Ni2CuSn (Fm-3m), r2SCAN structure by DFT-PBEsol (remark: the lattice has imaginary phonons at 295 K in one or more functionals) => ballistic-limit conductance per cross-sectional area, current crossing the (001) plane 1.07 ×10¹⁵ S/m², ballistic-limit conductance per cross-sectional area, current crossing the (110) plane 1.04 ×10¹⁵ S/m², ballistic-limit conductance per cross-sectional area, current crossing the (111) plane 1.07 ×10¹⁵ S/m²
(100) HfF4 surface, reaction Hf* + F* + SiH4(g) → HfH* + SiH3F(g) at a top Hf atom (originally bonded to 6 F), surface unit cell of 1.52 nm² by r2SCAN+rVV10 (remark: not checked against measurements) => ΔE_uptake of the ligand 1.21 eV
gaseous TiCpF2⁺, singlet, cation of: (cyclopentadienyl)difluorotitanium by ωB97X-D3(BJ) => net atomic charge of titanium in the Hirshfeld scheme 0.84 e, Hirshfeld charge of the cyclopentadienyl ligand 0.50 e, Hirshfeld net atomic charge on each fluorine -0.17 e
hawleyite (CdS), interstitial titanium atom, chemical potentials referenced to the elemental phases by r2SCAN with HSE06 band edges (remark: a lower state may be missing; an unsure finite-size correction; not checked against measurements) => formation energy (E_F = E_g/2) -0.43 eV, most stable charge state with the Fermi level at midgap 3 e
amorphous InGaZnO4 (a-InGaZnO4), In atom (with a share of the trapped electrons; neighbours O at 2.06, 2.33, 2.33 and 2.45 Å; nearest metal Zn at 2.68 Å; 4.58 Å from the defect) at interstitial H (charge -1; as a hydroxyl; nearest metals Zn at 2.1 Å, Ga at 2.4 Å, In at 2.5 Å, Zn at 2.6 Å and Zn at 2.7 Å) by DFT-r2SCAN (remark: not checked against measurements; a learned potential made the glass; metals trap two of the electrons, and in HSE06 such forms are almost never as stable as charge +1; includes a lasting rearrangement of the glass; without the cell's charged background, about 0.2 eV higher per unit of positive charge; with the core hole its sign may differ) => ΔE_B(In 1s, initial state) with respect to the pristine-film In average 0.13 eV, initial-state In 1s core-level shift (CLS) from the same atom's binding energy in the pristine structure 0.20 eV
bond-breaking step CH3OH* → CH2OH* + H* on fluorine-precovered iridium (111), 3.9 F nm⁻², 1.03 nm² surface supercell by harmonic transition-state theory on rev-vdW-DF2 (remark: this method missed its lab check on clean surfaces' barriers) => log10 of the forward rate constant in s⁻¹ at 200 °C 5.2, log10 of the forward rate constant in s⁻¹ at 300 °C 6.5, log10 of the forward rate constant in s⁻¹ at 400 °C 7.4, log10 of the reverse rate coefficient in s⁻¹ per surface site at 300 °C, for unit coverages of the reacting species 5.8
β-Si3N4(0001) with 6.0 F and 6.0 NH per nm², recoil ejection of SiF from the surface, kick along the outward normal to the group SiF as a whole, which has 3 Si-N bonds to the surface and whose Si lies 1.28 Å below the highest atom, 1.50 nm² cell at 0 K, one trajectory after a recoil of 21.86 eV by r2SCAN molecular dynamics => SiF height at 76.17 fs relative to its initial position 3.52 angstrom, SiF height at 119.61 fs relative to its initial position 4.00 angstrom
unsupported (010) nanosheet comprising 8 cationic layers of orthorhombic Pca21-ZrO2, polar axis along c, clean surfaces by one-shot HSE06 on r2SCAN+rVV10 orbitals and geometries (remark: not checked against measurements; the k-mesh can miss a band edge) => mean ionization potential (IP) of the top and bottom surfaces 8.12 eV, electron affinity E_vac − E_C (avg. of both sides) 2.85 eV, theoretical VBM–CBM gap (counting any surface states) 5.27 eV
AlCl2F/RhAl(110) with mixed Al/Rh termination by optB88-vdW//rev-vdW-DF2 (remark: the same calculation in rev-vdW-DF2 missed its lab check on binding energies; some starts fell apart, so it may be short-lived) => Gibbs free energy change on adsorption (harmonic) at 200 °C and 10 Pa -0.76 eV, Gibbs free energy change on adsorption (harmonic) at 300 °C and 10 Pa -0.49 eV, Gibbs free energy change on adsorption (harmonic) at 400 °C and 10 Pa -0.24 eV
zinc blende GaN doped with 33.3% Er on the cation sites, no applied stress, one SQS realization with cell contents Ga32Er16N48 by DFT (LDA) (remark: not checked against measurements) => relative energy (wurtzite phase = 0) 64.0 meV per formula unit
H loss from cyclo[CH2CH2CH2CHCH]* to the surface, giving cyclo[CH2CH2CHCHCH]* + H*, on Co(0001) by harmonic transition-state theory on optB88-vdW//rev-vdW-DF2 (remark: the same calculation in rev-vdW-DF2 missed its lab check on barriers) => log10 of the forward rate constant in s⁻¹ at 200 °C 9.2, log10 of the forward rate constant in s⁻¹ at 300 °C 9.9, log10 of the forward rate constant in s⁻¹ at 400 °C 10.4, log10 of the reverse rate coefficient in s⁻¹ per surface site at 300 °C, for unit coverages of the reacting species 8.4, common logarithm of the reaction probability per molecule striking the surface from the gas at 300 °C 0.0
CCHCHCCHC adsorbed on Rh(111) already carrying 6.0 O adatoms per square nanometre, 1.01 nm² surface supercell by optB88-vdW//rev-vdW-DF2 (remark: the same calculation in rev-vdW-DF2 missed its lab check on clean surfaces) => formation energy relative to CH4(g) and H2(g) 7.42 eV, change in adsorbate binding energy from the clean surface (positive = weakened, negative = strengthened) 1.05 eV
an isolated pair of neutral Ne and Se atoms, lowest electronic state found, relative to the separate atoms by scalar-relativistic ωB97M-V (remark: not checked against measurements) => interaction energy at a separation of 1 Å 51.90 eV, interaction energy at a separation of 1.1 Å 32.15 eV, interaction energy at a separation of 1.2 Å 20.40 eV, interaction energy at a separation of 1.3 Å 13.26 eV, interaction energy at a separation of 1.4 Å 8.837 eV, interaction energy at a separation of 1.5 Å 6.059 eV
amorphous In-Ga-Zn oxide (In:Ga:Zn = 3:2:1), O atom (bonded to 2 In, 1 Ga and 1 Zn; 3.85 Å from the defect) at interstitial H (charge -1; as a hydroxyl; nearest metals Zn at 2.6 Å, Ga at 2.6 Å, In at 2.8 Å, Ga at 2.9 Å and Zn at 3.3 Å) by DFT-r2SCAN (remark: such values missed their lab check; a learned potential made the glass; metals trap two of the electrons, and in HSE06 such forms are almost never as stable as charge +1; includes a lasting rearrangement of the glass) => ¹⁷O NMR quadrupolar coupling parameter C_Q 2.02 MHz, asymmetry η_Q of the quadrupole coupling tensor 0.56
amorphous Ga2O3, O atom (bonded to 3 Ga at 1.86 to 1.92 Å) (the lower in coupling of 2 such), defect-free, quenched sample 3 by r2SCAN with semicore states (remark: such values missed their lab check; a learned potential made the glass) => ¹⁷O NMR quadrupolar coupling parameter C_Q 3.29 MHz
wurtzite-type GaN with lithium substituted on 8.33% and hafnium on 16.7% of the cation sites, zero stress, one Ga36Hf8Li4N48 special quasirandom structure (SQS), single-domain by DFT-r2SCAN (remark: not checked against measurements) => elastic constant C11 284 GPa, elastic constant C12 122 GPa, elastic constant C13 102 GPa, elastic constant C33 258 GPa, elastic constant C44 78 GPa
Si, substitutional titanium, charge -1, spin 1/2, about D2d symmetry, nucleus: Si with 4 Si at 2.34 to 2.36 Å, 3.87 Å from the atom with the most spin, mean of 4 alike by PBEsol on HSE06 geometries (remark: sensitive to the k-mesh; the isotropic part lacks core polarization) => ²⁹Si Fermi contact term 0.11 MHz, ²⁹Si dipolar hyperfine coupling T (A∥ = a_iso + 2T) -0.07 MHz
gaseous Ni(OAc)2 by ωB97M-V//PBE0-D3(BJ) (remark: a ground state's spin is unsure) => E_BS(M_S = 0) − E(S = 1) 2.0 kJ/mol
free-standing (-111) slab of monoclinic (P21/c) HfO2 with 6 cation layers, 2 substitutional In (Hf site, central layers) and 1 V_O per 44 Å² supercell, clean slab by r2SCAN on r2SCAN+rVV10 geometries (remark: not checked against measurements) => solution energy (taking up bixbyite In2O3 and giving off monoclinic HfO2) 1.044 eV per In, magnitude of the doping-induced change in the vacuum-level step 0.12 eV
gaseous Sn(NH2)3, name: triamidotin by ωB97M-V//ωB97X-D3(BJ) (remark: not checked against measurements) => vertical ionization potential 7.56 eV, vertical electron affinity 1.39 eV, electron affinity E(optimized neutral) − E(optimized anion) 2.00 eV, vertical detachment energy (VDE) of the anion 2.40 eV
non-crystalline Ga-Zn oxide of metal composition Ga:Zn = 2:1, O atom (bonded to 3 Ga; 3.64 Å from the defect) at interstitial H (charge -1; as a hydroxyl; nearest metals Ga at 2.4 Å, Ga at 2.4 Å, Ga at 2.5 Å, Ga at 2.5 Å and Ga at 2.6 Å) by DFT-r2SCAN (remark: not checked against measurements; a learned potential made the glass; metals trap two of the electrons, and in HSE06 such forms are almost never as stable as charge +1; without the cell's charged background, about 0.2 eV higher per unit of positive charge; with the core hole its sign may differ) => ΔE_B(O 1s, initial state) with respect to the pristine-film O average -0.34 eV, initial-state O 1s core-level shift (CLS) from the same atom's binding energy in the pristine structure -1.20 eV
gaseous VO, name: vanadium monoxide by r2SCAN-D4//ωB97X-D3(BJ) (remark: not checked against measurements) => vertical ionization potential 7.61 eV, vertical electron affinity 0.82 eV, electron affinity E(optimized neutral) − E(optimized anion) 0.85 eV, vertical detachment energy (VDE) of the anion 0.85 eV
the gas-phase dissociative ionization e⁻ + W(C2H4)(CO)4 → W(C2H4)(CO)3 + CO⁺ + 2 e⁻ by B2GP-PLYP-D3(BJ)//ωB97X-D3(BJ) (remark: not checked against measurements) => 0 K thermochemical limit for the reaction 16.04 eV
TiN(100) (bare) vs. a-Si3N4 (NH2: 4.3 nm⁻², NH: 4.3 nm⁻²), initial uptake of RuO4 after the inhibitor thiophene (100 Pa; a full layer wherever it stays), gas-phase precursor at a pressure of 10 Pa by transition-state theory on optB88-vdW//r2SCAN+rVV10 (no better than guessing on published processes) (remark: r2SCAN+rVV10 missed its lab check on sticking probabilities; first steps on ideal surfaces, not a film's selectivity; one patch of a glass that a learned potential made; the limits are for a further step that takes 1 s or no time; the slab has a lower form; this approach missed its lab check on selectivity) => lower limit of lg(r_TiN(100)/r_Si3N4) at 350 °C 6.7, upper bound on log10(r_TiN(100)/r_Si3N4) at 350 °C 8.4
hexagonal La2O3 (P-3m1), interstitial H, charge +1, Cs symmetry, local vibrational mode: the 3rd highest of 3, a bend or wag of H across its bond to O by DFT-r2SCAN (remark: the structure may be metastable in r2SCAN; may lie within the host's longitudinal optical band) => fraction of the mode's kinetic energy localized on the defect's H atom 0.49, squared amplitude of the normalized mass-weighted eigenvector on a nearby O atom (larger value of 2 such atoms) 0.06, fraction of the mode's kinetic energy on one O atom 0.97 Å from the defect H atom 0.06, mode kinetic energy fraction on the smaller contributor of 2 nearby O atoms 0.04, tilt of the defect H atom's oscillation direction away from the c-axis 54 deg
gas-phase reaction between MoO2Br2 and H2 yielding the addition product MoH(O)(OH)Br2 by ωB97M-V//ωB97X-D3(BJ) (remark: not checked against measurements) => enthalpy of reaction at 298 K 38.7 kJ/mol, ΔG of reaction at 100 °C and 1 bar 78.8 kJ/mol, ΔG of reaction at 200 °C and 1 bar 90.2 kJ/mol, ΔG of reaction at 300 °C and 1 bar 101.8 kJ/mol, ΔG of reaction at 400 °C and 1 bar 113.4 kJ/mol
an isolated pair of neutral Ca and Rb atoms, lowest electronic state found, head-on collision, by centre-of-mass energy by scalar-relativistic MP2 (remark: not checked against measurements) => distance of closest approach at 1 eV 3.006 angstrom, distance of closest approach at 3 eV 2.409 angstrom, distance of closest approach at 10 eV 1.851 angstrom, distance of closest approach at 30 eV 1.465 angstrom, distance of closest approach at 100 eV 1.100 angstrom, distance of closest approach at 300 eV 0.816 angstrom
gas-phase reaction In(tBu)Cl2 → InCl2 + tBu by a collision-limit estimate on PBE0-D3(BJ) (remark: not checked against measurements) => upper bound on log10(k∞/s⁻¹) at 200 °C -2.9, upper bound on log10(k∞/s⁻¹) at 300 °C 1.0, upper bound on log10(k∞/s⁻¹) at 400 °C 3.7
gas-phase dissociative ionization e⁻ + Zn(OH)(Me-amd) → Zn(OH)⁺ + Me-amd + 2 e⁻, Me-amd: N,N'-dimethylacetamidinato by r2SCAN-D4//ωB97X-D3(BJ) (remark: not checked against measurements) => 0 K thermochemical limit for the reaction 12.29 eV
AlCl3 adsorbate on α-quartz SiO2(0001) with 9.7 F atoms nm⁻², molecularly adsorbed at 0.70 per nm² by RPA+rSE@PBEsol//r2SCAN+rVV10 (remark: not checked against measurements; counts from the monomer, though the vapour can be largely dimers) => adsorption energy, negative when adsorption is favourable -0.59 eV
(0001) surface of fluorinated α-Al2O3, 10.2 F atoms/nm², ligand transfer F* + AlCl(CH3)2 → CH3* + AlFCl(CH3), which hands CH3 to a top Al atom (originally bonded to 2 O and 2 F), surface unit cell of 1.37 nm² by r2SCAN+rVV10 (remark: the starting site has a lower form) => zero-point energy contribution to the activation energy from the adsorbed state 0.00 eV, ΔZPE of the transition state relative to the separated reactants 0.04 eV, ΔZPE of adsorption before reaction 0.04 eV, reaction ZPE change, ΔZPE_rxn (separated products minus separated reactants) 0.01 eV
InP, defect pair of a phosphorus vacancy and a nitrogen substitutional on phosphorus, defect charge +3, Cs point symmetry by HSE06 at r2SCAN's lattice => d_min(N–In) at the defect (64-atom host supercell, 1 k-point) 2.151 angstrom